DFT results

| compound | space group | system | theory | result |
|---|---|---|---|---|
| TaNi | P4/nmm | - | r²SCAN | ΔE_f -0.24 eV/atom |
| Zr5Si | Cmmm | - | r²SCAN | volume per atom 21.0 A^3/atom |
| BeCd2STe2 | P63mc | on the lattice of BeZn2STe2 | WC | calculated energy gap 0.46 eV |
| RbSnAs | P3m1 | - | PET-MAD-S 1.6 (machine-learned potential) | ΔE_f -0.48 eV/atom |